First-principles data

Task: estimate the rigid-ion Morse (force field) result for ZnSnO3 (zinc metastannate) [C2/m] (remark: without LO-TO splitting).
Answer: highest phonon wavenumber at q = 0 (without LO–TO splitting) 786 cm⁻¹

Q: What does PBEsol give for Fe2SbAsS2 [P-1] (remark: without LO-TO splitting)?
A: The highest phonon wavenumber at q = 0 (without LO–TO splitting) is 456 cm⁻¹.